Calculated properties

Al2SeS (P63mc), sheet, 1 layer / PBE+D3(BJ) / mh* (harmonic average over directions): 2.443 m_0
epsilon-InSe, atomically thin sheet, number of layers: 3 / vdW-DF2 / mh* (harmonic average over directions): 1.487 m_0
ScSbTe₃ (P2/m, monoclinic) / r²SCAN+D3(BJ)-ATM (remark: doubtful) / mh* (harmonic average over directions): 0.284 m_0
Al₃Ga₃As₂P₄ (Cm, monoclinic) / PBEsol / mh* (harmonic average over directions): 0.241 m_0 / ΔE_mix vs. P1 GaAlAs₂ and P1 GaAlP₂: 6.373 meV per atom
HfLi₂O₃ (C2/c, monoclinic) / PBE (remark: doubtful) / mh* (harmonic average over directions): 1.214 m_0
CdTeMoO₆ (P4̄2₁m, tetragonal), atomically thin sheet, number of layers: 2 / r²SCAN+D3(BJ) / mh* (harmonic average over directions): 3.713 m_0
Au₃CsS₂ (P3̄m1, trigonal) / rev-vdW-DF2 / mh* (harmonic average over directions): 0.685 m_0
Ba2TiZrO6 (P4/mmm) / PBEsol (remark: doubtful) / mh* (harmonic average over directions): 1.233 m_0
SnTiHf₂S₈ (Cm, monoclinic) / PBE+D3(BJ) / mh* (harmonic average over directions): 0.643 m_0
BiSbI₆ (R3, rhombohedral) / r²SCAN+D3(BJ) / mh* (harmonic average over directions): 1.386 m_0
WTeO6 (P21) / PBE (remark: doubtful) / mh* (harmonic average over directions): 1.411 m_0
BiAgCs₂I₄Br₂ (I4/mmm, tetragonal) / PBEsol / mh* (harmonic average over directions): 0.306 m_0 / highest phonon frequency at q = 0 for the cell used in the calculation: 152.0 1/cm / Voigt–Reuss–Hill shear modulus: 8.89 GPa / modulus of elasticity (Hill average): 23.70 GPa / ν (Hill average): 0.333 / polycrystalline longitudinal elastic wave velocity vl: 2.615 km s⁻¹
In₆Te₂SeS₃ (Cm, monoclinic) / PBE+D3(BJ) (remark: doubtful: the gap is so narrow that the bands may be inverted) / mh* (harmonic average over directions): 0.165 m_0
B₃PN₂ (Cmc2₁, orthorhombic) / r²SCAN+D4 / mh* (harmonic average over directions): 0.681 m_0 / highest phonon frequency at q = 0 for the cell used in the calculation: 1004 1/cm / ΔE_mix vs. P63mc BN and P63mc BP: 429.7 meV per atom
ordered Sn₀.₅Ge₀.₅S₂ (I4₁/a, tetragonal), atomically thin sheet, number of layers: 2 / PBE+D3(BJ) (remark: doubtful) / mh* (harmonic average over directions): 0.780 m_0
AlInSe₃ (R3c, rhombohedral) / PBE (remark: doubtful: the gap is so narrow that the bands may be inverted) / mh* (harmonic average over directions): 0.510 m_0
Rb2FCl (P4/mbm) / revPBE+D3(BJ) (remark: doubtful) / mh* (harmonic average over directions): 1.546 m_0
LiCs₂SbI₄Br₂ (Pm, monoclinic) / PBE (remark: doubtful) / mh* (harmonic average over directions): 0.327 m_0
HfSSe (C2/m, monoclinic), atomically thin sheet, number of layers: 3 / LDA / mh* (harmonic average over directions): 0.189 m_0
PbSnBa₂O₆ (I4/m, tetragonal) / PBE / mh* (harmonic average over directions): 1.515 m_0
Sn₃Pt₃PdTi₄Si (R3m, rhombohedral) / r2SCAN / mh* (harmonic average over directions): 0.726 m_0 / ΔE_mix vs. P4̄3m Ti₄PdPt₃Sn₄ and P4̄3m Ti₄PdPt₃Si₄: 15.07 meV per atom
Cs4SnTe3S (R3m) / PBEsol / mh* (harmonic average over directions): 1.686 m_0 / ΔE_mix vs. P4̄3m Cs₄SnS₄ and P4̄3m Cs₄SnTe₄: 12.38 meV per atom
TiGe₂O₆ (C2/c, monoclinic) / r2SCAN (remark: doubtful) / mh* (harmonic average over directions): 2.521 m_0
SnSSe (P2₁/m, monoclinic), atomically thin sheet, 1-layer / PBE+D3(BJ) / mh* (harmonic average over directions): 0.495 m_0
Zr₂HfSe₆ (R3̄, rhombohedral) / PBE / mh* (harmonic average over directions): 0.490 m_0
1T-HfS₂ (P3̄m1, trigonal), atomically thin sheet, 1-layer / PBE / mh* (harmonic average over directions): 0.253 m_0
ordered Zn₀.₅Cd₀.₅In₂O₄ (F4̄3m, cubic) / LDA (remark: doubtful) / mh* (harmonic average over directions): 4.032 m_0
α-PtO₂ (P3̄m1, trigonal) / WC / mh* (harmonic average over directions): 2.302 m_0
Cd₆S₅Te (P1, triclinic) / BLYP+D3 (remark: doubtful) / mh* (harmonic average over directions): 0.324 m_0
ordered LuSi₂Ta₀.₅Nb₀.₅O₈ (P4̄m2, tetragonal) / PBE / mh* (harmonic average over directions): 2.484 m_0
ordered W₀.₅Mo₀.₅S₀.₅Se₁.₅ (Pmn2₁, orthorhombic), atomically thin sheet, 1-layer / r²SCAN+D3(BJ) / mh* (harmonic average over directions): 0.509 m_0
ordered Zn₀.₄Cd₀.₆S₀.₈Te₀.₂ (I4̄m2, tetragonal) / PBEsol / mh* (harmonic average over directions): 0.484 m_0 / ΔE_mix vs. I4̄m2 Zn₅S₄Te and I4̄m2 Cd₅S₄Te: 12.38 meV per atom